DFT results

According to PET-MAD-S 1.6 (machine-learned potential), GaAlSe3 (C2/m) has a Voigt–Reuss–Hill shear modulus of 33.15 GPa, an isotropic Young's modulus in the Voigt–Reuss–Hill (VRH) scheme of 84.85 GPa, a polycrystalline Poisson's ratio ν (Hill average) of 0.280, a longitudinal sound speed in the polycrystalline material of 4.687 km s⁻¹, a shear sound speed (polycrystalline) of 2.592 km s⁻¹ and an elastic-constant Debye temperature TD of 304.8 K. According to PET-OMat-S (machine-learned potential), tetragonal Y2Co2AlAs (P4mm, no. 99) has a Voigt–Reuss–Hill shear modulus of 39.65 GPa, an isotropic Young's modulus in the Voigt–Reuss–Hill (VRH) scheme of 99.51 GPa, an elastic stiffness constant C11 of 119.2 GPa, an elastic stiffness constant C12 of 17.10 GPa, an elastic stiffness constant C13 of 60.44 GPa and an elastic stiffness constant C33 of 101.1 GPa. At the EAM (force field) level, tetragonal PdPt2Ni9 (P4/mmm, no. 123) shows a Voigt–Reuss–Hill shear modulus of 68.47 GPa, an isotropic Young's modulus in the Voigt–Reuss–Hill (VRH) scheme of 184.1 GPa, an elastic stiffness constant C11 of 249.1 GPa, an elastic stiffness constant C12 of 172.1 GPa, an elastic stiffness constant C13 of 171.0 GPa and an elastic stiffness constant C33 of 246.1 GPa. According to LDA, CdTe has a Voigt–Reuss–Hill shear modulus of 15.82 GPa, an isotropic Young's modulus in the Voigt–Reuss–Hill (VRH) scheme of 42.69 GPa, an elastic stiffness constant C11 of 59.78 GPa, an elastic stiffness constant C12 of 40.79 GPa and an elastic stiffness constant C44 of 22.27 GPa. In experiments on it, the shear modulus is 14.2 GPa, the Young's modulus is 35.9 GPa (ceramic, 298 K, hot pressed), the C11 is 53.51 GPa (zincblende, 298 K), the C12 is 38.3 GPa (cubic, single crystal, 77 K, ultrasonic or resonance frequency) and the C44 is 19.9 GPa (cubic, single crystal). According to PET-OMat-S (machine-learned potential), Co2Ni2SiGe (Pm) has a Voigt–Reuss–Hill shear modulus of 73.87 GPa, an isotropic Young's modulus in the Voigt–Reuss–Hill (VRH) scheme of 196.3 GPa, a polycrystalline Poisson's ratio ν (Hill average) of 0.329, a longitudinal sound speed in the polycrystalline material of 5.923 km s⁻¹, a shear sound speed (polycrystalline) of 2.990 km s⁻¹ and an elastic-constant Debye temperature TD of 445.4 K. According to PET-MAD-S 1.6+D3(BJ) (machine-learned potential), rhombohedral BiSbSe3 (R3m, no. 160) has a Voigt–Reuss–Hill shear modulus of 20.81 GPa, an isotropic Young's modulus in the Voigt–Reuss–Hill (VRH) scheme of 52.43 GPa, an elastic stiffness constant C11 of 75.52 GPa, an elastic stiffness constant C12 of 22.32 GPa, an elastic stiffness constant C13 of 23.23 GPa and an elastic stiffness constant C33 of 46.94 GPa. According to MACE-MPA-0 (machine-learned potential), tetragonal Fe7PtMnNi5 (P4mm, no. 99) has a Voigt–Reuss–Hill shear modulus of 86.29 GPa, an isotropic Young's modulus in the Voigt–Reuss–Hill (VRH) scheme of 222.2 GPa, an elastic stiffness constant C11 of 318.0 GPa, an elastic stiffness constant C12 of 63.80 GPa, an elastic stiffness constant C13 of 136.0 GPa and an elastic stiffness constant C33 of 263.7 GPa. At the rev-vdW-DF2 level, SiGe (R-3m) shows a Voigt–Reuss–Hill shear modulus of 54.87 GPa, an isotropic Young's modulus in the Voigt–Reuss–Hill (VRH) scheme of 131.7 GPa, an elastic stiffness constant C11 of 153.6 GPa, an elastic stiffness constant C12 of 37.59 GPa and an elastic stiffness constant C13 of 28.62 GPa. At the vdW-DF-C09 level, hexagonal InAs (P63mc, no. 186) (on the lattice of InSb) (remark: doubtful) shows a Voigt–Reuss–Hill shear modulus of 19.08 GPa, an isotropic Young's modulus in the Voigt–Reuss–Hill (VRH) scheme of 41.62 GPa, an elastic stiffness constant C11 of 44.52 GPa, an elastic stiffness constant C12 of 6.58 GPa, an elastic stiffness constant C13 of 0.39 GPa and an elastic stiffness constant C33 of 48.72 GPa. Measurements on unstrained InAs (F-43m) find a shear modulus of 30.5 GPa (isotropic average) and a Young's modulus of 74 GPa. According to PBE, trigonal Sc2InN3 (P-3m1, no. 164) has a Voigt–Reuss–Hill shear modulus of 114.5 GPa, an isotropic Young's modulus in the Voigt–Reuss–Hill (VRH) scheme of 285.0 GPa, an elastic stiffness constant C11 of 372.9 GPa, an elastic stiffness constant C12 of 103.3 GPa and an elastic stiffness constant C13 of 89.52 GPa. According to r²SCAN, quartz (SiO2) (P3121, no. 152) has a Voigt–Reuss–Hill shear modulus of 43.56 GPa, an isotropic Young's modulus in the Voigt–Reuss–Hill (VRH) scheme of 94.43 GPa, an elastic stiffness constant C11 of 85.69 GPa, an elastic stiffness constant C12 of 8.73 GPa and an elastic stiffness constant C13 of 11.89 GPa. As measured, it has a shear modulus of 45 GPa (quartz, isotropic polycrystalline average), a Young's modulus of 76 GPa (quartz, single crystal, whisker, along whisker axis), a C11 of 86.7 GPa (quartz, single crystal, 293 K), a C12 of 7.09 GPa (α quartz, single crystal) and a C13 of 11.9 GPa (quartz, single crystal, 293 K). At the MACE-MPA-0 (machine-learned potential) level, TlGaBi2 (P-4m2) (remark: doubtful) shows a Voigt–Reuss–Hill shear modulus of 6.34 GPa, an isotropic Young's modulus in the Voigt–Reuss–Hill (VRH) scheme of 17.92 GPa and a polycrystalline Poisson's ratio ν (Hill average) of 0.413. According to PET-OMat-S (machine-learned potential), hexagonal MoCoCdAl9 (P-6m2, no. 187) has a Voigt–Reuss–Hill shear modulus of 18.33 GPa, an isotropic Young's modulus in the Voigt–Reuss–Hill (VRH) scheme of 50.22 GPa, an elastic stiffness constant C11 of 131.5 GPa, an elastic stiffness constant C12 of 75.10 GPa, an elastic stiffness constant C13 of 60.63 GPa and an elastic stiffness constant C33 of 51.94 GPa. According to PET-MAD-S 1.6 (machine-learned potential), PbCdS2 (R-3m) (on the lattice of PbZnS2) has a Voigt–Reuss–Hill shear modulus of 34.87 GPa, an isotropic Young's modulus in the Voigt–Reuss–Hill (VRH) scheme of 93.72 GPa, an elastic stiffness constant C11 of 142.9 GPa, an elastic stiffness constant C12 of 73.00 GPa, an elastic stiffness constant C13 of 83.03 GPa and an elastic stiffness constant C33 of 137.1 GPa. According to PET-OMat-S (machine-learned potential), monoclinic ordered Sn0.5GeSi1.5N4 (Pm, no. 6) has a Voigt–Reuss–Hill shear modulus of 74.35 GPa, an isotropic Young's modulus in the Voigt–Reuss–Hill (VRH) scheme of 191.8 GPa, a polycrystalline Poisson's ratio ν (Hill average) of 0.290, a Vickers hardness (empirical model) of 11.23 GPa, a longitudinal sound speed in the polycrystalline material of 7.506 km s⁻¹ and a shear sound speed (polycrystalline) of 4.085 km s⁻¹. According to MACE-MPA-0+D3(BJ) (machine-learned potential), monoclinic Hf2ZrSnS8 (P2/m, no. 10) has a Voigt–Reuss–Hill shear modulus of 24.85 GPa, an isotropic Young's modulus in the Voigt–Reuss–Hill (VRH) scheme of 63.03 GPa and a polycrystalline Poisson's ratio ν (Hill average) of 0.268.